DFT results

| crystal | system | functional | remark | result |
|---|---|---|---|---|
| SiH3(NiPr2) adsorbed on Mo(110), with half a layer of O in threefold hollows (2×1) | coverage 0.89 per nm², intact | r²SCAN+rVV10 | at best metastable, as a reacted form is lower in r2SCAN+rVV10 | total Bader charge summed over the adsorbate atoms, net of nuclear charge 0.14 e; work function shift upon adsorption -1.01 eV |
| monolayer SnSe2 on monolayer HfSe2 (parallel, AbC AbC → AbC BcA sliding) | stacking listed bottom to top, anions in uppercase, layers strained to a common in-plane lattice constant | DFT (LDA) | not checked against measurements; the LDA lacks long-range dispersion | interlayer binding energy (in AbC AbC stacking) 13.05 meV/Å² |
| a 5-atom Ir cluster on Co(0001) | lowest form found, unreacted with the surface | r²SCAN+rVV10 | this method missed its lab check; a larger cell may hold a lower, longer shape; rests on an intact structure that is metastable against reacting with the surface | cluster binding energy per atom vs. separated adatoms on the surface (positive = bound) 0.53 eV; single-atom removal energy, referenced to an isolated adatom on the surface 0.75 eV; per-atom energy with the bulk metal as zero 1.20 eV; average energy per atom needed to remove all atoms of the cluster from the surface to vacuum as free atoms 6.38 eV; fragmentation energy into adsorbed clusters of 3 and 2 atoms 1.48 eV |
| a-InGaO (In:Ga = 3:1) | O atom (bonded to 3 In; to 4 In without the defect; 1.84 Å from the defect) at interstitial H (charge +1; as a hydroxyl; nearest metals In at 2.6 Å, In at 2.7 Å, In at 2.8 Å, In at 2.9 Å and In at 3.0 Å) | HSE06 on r²SCAN geometries | such values missed their lab check; a learned potential made the glass; includes a lasting rearrangement of the glass | C_Q(¹⁷O) 4.59 MHz |